First-principles data

Task: estimate the HSE result for Bi on Sb's site in orthorhombic Sb2Se3 (Pnma) (on the 4c site with 6 Se neighbours at a mean 2.95 Å).
Answer: distance from the Bi atom to its nearest neighbour, Se (charge +2) 2.77 Å and displacement of the Bi atom from the lattice site (charge +2) 0.51 Å